HISS gives interstitial O2 in a-InGaZnO4 (cooling rate 270 K/ps) (next to a void, where at charge 0 it settles as molecular O2 in the triplet state, both O atoms lacking bonds to metal cations) (remark: a learned potential made the glass; not checked against measurements, and a related check on crystals missed; one site in one model; includes a lasting rearrangement of the glass) a transition level below conduction band (0/-2) of 1.33 eV, a transition level below conduction band (0/-1) of 1.28 eV and a transition level below conduction band (-1/-2) of 1.39 eV.